Simulation summary

Q: What does LDA give for InGaN2 (space group P-4m2) (+3% uniaxial strain along [001]) (remark: without LO-TO splitting)?
A: The ω$_{max}$(Γ) is 632 cm-1.